DFT results

[MACE-MPA-0 (machine-learned potential)] ordered RuNiGe0.5Si0.5 (P4mm, #99): Hill shear modulus = 48.12 GPa, E_Hill = 132.8 GPa, c11 = 206.9 GPa, c12 = 196.8 GPa, c13 = 132.4 GPa, c33 = 321.4 GPa